Simulation summary

Q: What does r2SCAN-D4//ωB97X-D3(BJ) give for the gas-phase ion-pair formation e⁻ + SiH2Me2 → SiHMe2⁺ + H⁻ + e⁻ (remark: not checked against measurements)?
A: The minimum energy thermochemically required for the reaction at 0 K is 9.93 eV.

Task: estimate the r2SCAN-D4//ωB97X-D3(BJ) result for the gas-phase dissociative ionization e⁻ + GeCl3(NHtBu) → GeCl2(NHtBu)⁺ + Cl + 2 e⁻ (remark: not checked against measurements).
Answer: minimum energy thermochemically required for the reaction at 0 K 11.11 eV

Q: What does PBE0-D3(BJ)//ωB97X-D3(BJ) give for the gas-phase ion-pair formation e⁻ + SnHMe → SnH⁺ + CH3⁻ + e⁻ (remark: not checked against measurements)?
A: The minimum energy thermochemically required for the reaction at 0 K is 9.68 eV.

Q: What does r2SCAN-D4//ωB97X-D3(BJ) give for the gas-phase electron-impact dissociative ionization In(NH₂) + e⁻ → In⁺ + NH₂ + 2e⁻ (remark: not checked against measurements)?
A: The minimum energy thermochemically required for the reaction at 0 K is 8.84 eV.

Q: What does B2GP-PLYP-D3(BJ)//ωB97X-D3(BJ) give for the gas-phase ion-pair formation e⁻ + Cr(acac) → Cr⁺ + acac⁻ + e⁻ (acac: acetylacetonato) (remark: not checked against measurements)?
A: The minimum energy thermochemically required for the reaction at 0 K is 7.57 eV.

Q: What does B2GP-PLYP-D3(BJ)//ωB97X-D3(BJ) give for the gas-phase dissociative ionization e⁻ + Mo(CO)2(NO) → Mo(CO)2⁺ + NO + 2 e⁻ (remark: not checked against measurements; spin-contaminated)?
A: The minimum energy thermochemically required for the reaction at 0 K is 9.70 eV.

Task: estimate the B2GP-PLYP-D3(BJ)//ωB97X-D3(BJ) result for the gas-phase electron-impact dissociative ionization e + Zr(SH)₂ → Zr(SH)⁺ + SH + 2e (remark: not checked against measurements; a ground state's spin is unsure).
Answer: minimum energy thermochemically required for the reaction at 0 K 10.48 eV

Q: What does PBE0-D3(BJ)//ωB97X-D3(BJ) give for the gas-phase ion-pair formation e⁻ + AlMe2(iBu) → AlMe2⁻ + iBu⁺ (rearranged) + e⁻ (remark: not checked against measurements)?
A: The minimum energy thermochemically required for the reaction at 0 K is 8.85 eV.

Task: estimate the r2SCAN-D4//ωB97X-D3(BJ) result for the gas-phase dissociative electron attachment e⁻ + Ir(hfac)(CO)2 → Ir(CO)2⁻ + hfac (hfac: hexafluoroacetylacetonato) (remark: not checked against measurements).
Answer: minimum energy thermochemically required for the reaction at 0 K 2.60 eV

Task: estimate the B2GP-PLYP-D3(BJ)//ωB97X-D3(BJ) result for the gas-phase dissociative ionization e⁻ + AlCpMe2 → AlMe2 + Cp⁺ + 2 e⁻ (remark: not checked against measurements).
Answer: minimum energy thermochemically required for the reaction at 0 K 11.56 eV

Task: estimate the r2SCAN-D4//ωB97X-D3(BJ) result for the gas-phase dissociative ionization e⁻ + MoCp(NH2)2 → Mo(NH2)2⁺ + Cp + 2 e⁻ (remark: not checked against measurements; a ground state's spin is unsure).
Answer: minimum energy thermochemically required for the reaction at 0 K 10.03 eV

Q: What does ωB97M-V//ωB97X-D3(BJ) give for the gas-phase dissociative ionization e⁻ + W(CO)5(NCMe) → W(CO)4(NCMe) + CO⁺ + 2 e⁻ (NCMe: acetonitrile) (remark: not checked against measurements)?
A: The minimum energy thermochemically required for the reaction at 0 K is 15.95 eV.

Task: estimate the ωB97M-V//ωB97X-D3(BJ) result for the gas-phase dissociative electron attachment e⁻ + SiCl3(StBu) → SiCl3 + StBu⁻ (remark: not checked against measurements).
Answer: minimum energy thermochemically required for the reaction at 0 K 1.75 eV

Task: estimate the B2GP-PLYP-D3(BJ)//ωB97X-D3(BJ) result for the gas-phase dissociative ionization e⁻ + Rh(iPr-amd)(CO)2 → Rh(iPr-amd)(CO)⁺ + CO + 2 e⁻ (iPr-amd: N,N'-diisopropylacetamidinato) (remark: not checked against measurements).
Answer: minimum energy thermochemically required for the reaction at 0 K 9.28 eV

Q: What does ωB97M-V//ωB97X-D3(BJ) give for the gas-phase dissociative electron attachment e⁻ + SbCl2(OMe) → SbCl(OMe) + Cl⁻ (remark: not checked against measurements)?
A: The minimum energy thermochemically required for the reaction at 0 K is -0.03 eV.

Task: estimate the ωB97M-V//ωB97X-D3(BJ) result for the gas-phase DEA reaction RhFCl₂ + e⁻ → RhFCl⁻ + Cl (remark: not checked against measurements).
Answer: minimum energy thermochemically required for the reaction at 0 K -1.07 eV

Task: estimate the PBE0-D3(BJ)//ωB97X-D3(BJ) result for the gas-phase dissociative ionization e⁻ + Ru(EtCp)Me(CO)2 → Ru(EtCp)(CO)2 + CH3⁺ + 2 e⁻ (remark: not checked against measurements).
Answer: minimum energy thermochemically required for the reaction at 0 K 12.26 eV

Task: estimate the CCSD(T)//ωB97X-D3(BJ) result for the gas-phase dissociative electron attachment e⁻ + Zr(OH) → Zr⁻ + OH (remark: not checked against measurements; an atom's spin-orbit lowering may be too small).
Answer: minimum energy thermochemically required for the reaction at 0 K 4.98 eV

Task: estimate the B2GP-PLYP-D3(BJ)//ωB97X-D3(BJ) result for the gas-phase ion-pair formation e⁻ + Hdmap → CH3CH(CH2)OH⁺ (rearranged) + NMe2⁻ + e⁻ (parent molecule: 1-dimethylamino-2-propanol) (remark: not checked against measurements).
Answer: minimum energy thermochemically required for the reaction at 0 K 8.64 eV

Q: What does PBE0-D3(BJ)//ωB97X-D3(BJ) give for the gas-phase dissociative ionization e⁻ + GaCl2(SMe) → GaCl2 + SMe⁺ + 2 e⁻ (remark: not checked against measurements)?
A: The minimum energy thermochemically required for the reaction at 0 K is 12.31 eV.

Q: What does CCSD(T)//ωB97X-D3(BJ) give for O-atom loss on electron ionization of gaseous F₃NO (products: NF₃⁺ + O + 2 e⁻) (remark: not checked against measurements)?
A: The minimum energy thermochemically required for the reaction at 0 K is 15.40 eV.

Q: What does PBE0-D3(BJ)//ωB97X-D3(BJ) give for the gas-phase dissociative ionization e⁻ + SeMe(vinyl) → Se(vinyl) + CH3⁺ + 2 e⁻ (remark: not checked against measurements)?
A: The minimum energy thermochemically required for the reaction at 0 K is 12.56 eV.

Q: What does B2GP-PLYP-D3(BJ)//ωB97X-D3(BJ) give for the gas-phase dissociative ionization e⁻ + FeCpMe(CO) → FeMe(CO) + Cp⁺ + 2 e⁻ (remark: not checked against measurements; spin-contaminated)?
A: The minimum energy thermochemically required for the reaction at 0 K is 11.14 eV.

Q: What does ωB97M-V//ωB97X-D3(BJ) give for the gas-phase dissociative electron attachment e⁻ + SnMeBr → SnMe + Br⁻ (remark: not checked against measurements)?
A: The minimum energy thermochemically required for the reaction at 0 K is 0.13 eV.

Q: What does PBE0-D3(BJ)//ωB97X-D3(BJ) give for the gas-phase dissociative ionization e⁻ + Mo(cod)(CO)3 → Mo(CO)3⁺ + cod + 2 e⁻ (cod: 1,5-cyclooctadiene) (remark: not checked against measurements)?
A: The minimum energy thermochemically required for the reaction at 0 K is 10.43 eV.

Q: What does B2GP-PLYP-D3(BJ)//ωB97X-D3(BJ) give for the gas-phase ion-pair formation e⁻ + Zr(OtBu)2 → Zr(OtBu)⁺ + OtBu⁻ + e⁻ (remark: not checked against measurements)?
A: The minimum energy thermochemically required for the reaction at 0 K is 9.03 eV.

Q: What does CCSD(T)//ωB97X-D3(BJ) give for the gas-phase dissociative ionization e⁻ + BMe2(PH3) → BMe(PH3) + CH3⁺ + 2 e⁻ (remark: not checked against measurements; a ground state's spin is unsure)?
A: The minimum energy thermochemically required for the reaction at 0 K is 13.72 eV.

Task: estimate the CCSD(T)//ωB97X-D3(BJ) result for the gas-phase dissociative electron attachment e⁻ + IrHCl → IrH⁻ + Cl (remark: not checked against measurements).
Answer: minimum energy thermochemically required for the reaction at 0 K 1.90 eV

Q: What does r2SCAN-D4//ωB97X-D3(BJ) give for the gas-phase dissociative electron attachment e⁻ + GaMe(NHtBu) → Ga(NHtBu) + CH3⁻ (remark: not checked against measurements)?
A: The minimum energy thermochemically required for the reaction at 0 K is 1.25 eV.

Q: What does B2GP-PLYP-D3(BJ)//ωB97X-D3(BJ) give for the gas-phase ion-pair formation e⁻ + TaCl5(NHMe2) → TaCl4(NHMe2)⁺ + Cl⁻ + e⁻ (remark: not checked against measurements)?
A: The minimum energy thermochemically required for the reaction at 0 K is 6.73 eV.

Q: What does r2SCAN-D4//ωB97X-D3(BJ) give for the gas-phase ion-pair formation e⁻ + SiHMeCl2 → SiHCl2⁻ + CH3⁺ + e⁻ (remark: not checked against measurements)?
A: The minimum energy thermochemically required for the reaction at 0 K is 11.65 eV.

Q: What does B2GP-PLYP-D3(BJ)//ωB97X-D3(BJ) give for the gas-phase dissociative ionization e⁻ + B(CF3)2 → B(CF3) + CF3⁺ + 2 e⁻ (remark: not checked against measurements)?
A: The minimum energy thermochemically required for the reaction at 0 K is 12.38 eV.